Simulation summary

compound & space group & system & theory & remark & photon energy of vertical emission on electron capture at charge +2, if radiative [eV] & vertical photoionisation energy for electron release from charge state +1 [eV] \\
\hline
monoclinic HfO2 & P21/c, No. 14 & N_i, total spin moment of 1 μB in the +2 charge state and 0 μB in the +1 charge state & DD-r2SCAN & such values missed their lab check & 1.96 & 6.00 \\